Q: What does r2SCAN meta-GGA give for BaSrF2 in R-3m (+1.5% biaxial strain in the (0001) plane) (remark: without LO-TO splitting)?
A: The ω_max(Γ) is 282 cm-1.

Task: estimate the DFT (PBEsol) result for GaB3As2PSb in Cm (remark: without LO-TO splitting).
Answer: ω_max(Γ) 661 cm-1

Task: estimate the HSE06 hybrid DFT result for PdCu4Sb in F-43m (+2.25% shear strain between [001] and [110]) (remark: without LO-TO splitting).
Answer: ω_max(Γ) 312 cm-1

Q: What does DFT (PBEsol) give for CoPt3Al4 in R3 (at 6 GPa) (remark: without LO-TO splitting)?
A: The ω_max(Γ) is 392 cm-1.

Task: estimate the r2SCAN meta-GGA result for zinc-blende MgSe (under biaxial strain of +2.4% in the (111) plane) (remark: without LO-TO splitting).
Answer: ω_max(Γ) 263 cm-1

Task: estimate the SevenNet-l3i5 (machine-learned potential) result for SrMgAgSn2 in I-4m2 (-1.5% uniaxial strain parallel to [001]) (remark: without LO-TO splitting).
Answer: ω_max(Γ) 206 cm-1

Q: What does DFT (PBEsol) give for NiSbO2 in C2221 (+1% uniaxial strain along [100]) (remark: without LO-TO splitting)?
A: The ω_max(Γ) is 529 cm-1.

Q: What does DFT (PBEsol) give for CaAl2C2 in P-3m1 (remark: without LO-TO splitting)?
A: The ω_max(Γ) is 594 cm-1.

Q: What does HSE06+D3 give for LiScI4 in P2/m (remark: without LO-TO splitting)?
A: The ω_max(Γ) is 285 cm-1.

Q: What does DFT (PBEsol) give for FeCo5 in P-62m (remark: without LO-TO splitting)?
A: The ω_max(Γ) is 273 cm-1.

Task: estimate the r2SCAN meta-GGA result for AgCuHgGeSe4 in I-4 (+1% (100) biaxial strain, out-of-plane dimension fixed) (remark: without LO-TO splitting).
Answer: ω_max(Γ) 253 cm-1

Q: What does HSE06 hybrid DFT give for Sr2MgSb2 in Cmc21 (remark: without LO-TO splitting)?
A: The ω_max(Γ) is 253 cm-1.

Task: estimate the DFT (PBEsol) result for Ag4Ge2S2Te3Se in P1 (remark: without LO-TO splitting).
Answer: ω_max(Γ) 310 cm-1

Q: What does MACE-MPA-0 (machine-learned potential) give for ScPtRhZn in I-4m2 (remark: without LO-TO splitting)?
A: The ω_max(Γ) is 233 cm-1.

Task: estimate the vdW-DF-C09 result for LuSeCl in F-43m (remark: without LO-TO splitting).
Answer: ω_max(Γ) 200 cm-1

Task: estimate the rVV10 result for HfZr4S3Se7 in P3m1 (+2% uniaxial strain parallel to [11-20]) (remark: without LO-TO splitting).
Answer: ω_max(Γ) 299 cm-1

Task: estimate the r2SCAN+rVV10 result for HgCN2 in P21/c (remark: without LO-TO splitting).
Answer: ω_max(Γ) 2102 cm-1

Task: estimate the PET-OMat-S (machine-learned potential) result for La4CuIn3 in Pmm2 (remark: without LO-TO splitting).
Answer: ω_max(Γ) 149 cm-1

Q: What does DFT (PBEsol) give for LaPt4Al3 in R-3m (+2.25% biaxial strain in the (11-20) plane, other dimensions held) (remark: without LO-TO splitting)?
A: The ω_max(Γ) is 338 cm-1.

Q: What does DFT (PBEsol) give for La3FeSn in P4mm (remark: without LO-TO splitting)?
A: The ω_max(Γ) is 134 cm-1.

Task: estimate the r2SCAN meta-GGA result for Sc3ZnAl2 in P4/mmm (under biaxial strain of +3% in the (110) plane) (remark: without LO-TO splitting).
Answer: ω_max(Γ) 277 cm-1

Task: estimate the PET-OMat-S (machine-learned potential) result for TiSi5C6 in P3m1 (remark: without LO-TO splitting).
Answer: ω_max(Γ) 887 cm-1

Task: estimate the DFT (PBEsol) result for VPd2Ag in P4/mmm (remark: without LO-TO splitting).
Answer: ω_max(Γ) 275 cm-1

Q: What does DFT (PBEsol) give for Pd6GeSi2 in P-62m (remark: without LO-TO splitting)?
A: The ω_max(Γ) is 353 cm-1.